First-principles data

| compound | symmetry | system | theory | remark | result |
|---|---|---|---|---|---|
| Cu1 Ni3 | R-3m | - | WC | - | net magnetization 0.39 Bohr magnetons per atom |
| Au4 Ba2 Ga3 Sn1 | C222 | In atom occupying an Au lattice site (site 2 of 3), 1 in every 12 substituted | r2SCAN | - | lattice parameter a 6.634 angstrom; cell parameter along the b axis 6.637 angstrom; lattice parameter c 10.83 angstrom; mean distance between the dopant and its 4 nearest neighbours 2.777 angstrom; relative change in volume per atom 0.605 % |
| Al2 As1 Cu1 Se2(100) surface | I-4m2 | film thickness 5.9 Å | PBEsol+D3(BJ) | doubtful: it includes the strain energy of another functional's geometry | surface energy 0.98 J/m² |
| Zr2VN3 | Immm | (010) surface, 4.5 Å film | LDA | doubtful | vacuum work function 2.63 eV |
| Ba2 O6 Re1 Yb1 | Fm-3m | - | HSE06 | - | density of states within about 0.4 eV of the Fermi energy 0.379 states/eV per atom |
| Cd2 Mg2 S5 Zn1(010) surface | Cm | film thickness 4.0 Å | r2SCAN | - | electron affinity 3.31 eV |
| S4 Sn1 Zn3 | P-43m | - | N12 | - | ΔE<sub>f</sub> -0.50 eV/atom |
| Co5 Nb1 Ru1 W1 | Pmm2 | neutral antisite W on the Ru sublattice, 32-atom supercell, referenced to the pure elements | r2SCAN | - | formation enthalpy 0.89 eV |
| Al2 Ca1 O4 | P2<sub>1</sub>/m | Mn atom occupying a Ca lattice site, 1 in every 4 substituted | MGGAC | - | cell spin magnetic moment 4.99 μB; largest local magnetic moment (spin contribution) 4.613 μB |
| Ag4 Ga3 In1 La2 | P-4m2 | Sn atom occupying an In lattice site, 1 in every 4 substituted | PET-MAD-S 1.6 (machine-learned potential) | - | substitutional energy -0.08 eV |
| Cd6 S5 Se1 | Cm | - | HSE06@PBE | - | calculated largest eigenvalue gap in the neighborhood of the Fermi level 1.928 eV; calculated E<sub>gap</sub> (HOMO-LUMO) 1.928 eV |
| Ni3 Sc2 Y1(110) surface | P4/mmm | film thickness 4.5 Å | optPBE-vdW | doubtful: it includes the strain energy of another functional's geometry | surface energy 1.21 J/m² |
| K2CuVS4 | Fddd | (100) surface, 6.7 Å film | r2SCAN | - | net magnetization 0.10 Bohr magnetons per atom |
| O2 Rb1 Sb1(001) surface | C2/c | film thickness 9.3 Å | r2SCAN | - | surface energy 0.31 J/m² |
| Fe1 V11 | C2/m | neutral vacancy on the vanadium sublattice (site 2 of 5), supercell size: 24 atoms | r2SCAN | - | average nearest-neighbor outward relaxation at the defect site -0.039 angstrom; largest displacement magnitude among host-lattice atoms 0.242 angstrom |
| As2 Nb3 P1(010) surface | Imm2 | film thickness 5.1 Å | GAM | - | density of states within about 0.2 eV of the Fermi energy 0.915 states/eV per atom |
| Mo2 Ni1 Rh1(110) surface | Pmmm | film thickness 4.4 Å | HISS | - | calculated energy gap 0.00 eV |
| LaZnAl | C2/m | - | MACE-MPA-0 (machine-learned potential) | - | Hill shear modulus 28.68 GPa; isotropic Young's modulus in the Voigt–Reuss–Hill (VRH) scheme 73.00 GPa; Poisson's ratio (Voigt–Reuss–Hill average) 0.273; polycrystalline P-wave velocity 4.103 km/s; polycrystalline shear wave velocity 2.294 km/s; elastic Debye temperature θ<sub>D</sub> 265.5 K |
| ScIn2N3 | Immm | (010) surface, 4.6 Å film | PET-OMat-S (machine-learned potential) | - | surface energy 0.74 J/m² |
| Na2 O13 Ti6 | C2/m | Cd atom occupying a Na lattice site, 1 in every 4 substituted | LDA | - | cell spin magnetic moment 1 μB; largest local magnetic moment (spin contribution) 0.211 μB |
| Co1 Ga1 Nb1 Rh1(110) surface | F-43m | film thickness 6.4 Å | HSE06 | doubtful | vacuum work function 4.43 eV |
| Ag1 Cl3 Mg1 | P2<sub>1</sub>/m | neutral vacancy on the Ag sublattice, supercell size: 40 atoms | TASK | - | largest local magnetic moment (spin contribution) 0.087 μB |
| As2 Ba1 Mg1 Sr1(010) surface | Cmc2<sub>1</sub> | film thickness 17.3 Å | HISS+SOC | - | calculated minimum direct band gap 1.575 eV |
| Al1 B2 N2 P1 | I-4m2 | - | MACE-MPA-0 (machine-learned potential) | - | ΔE<sub>f</sub> -0.62 eV/atom |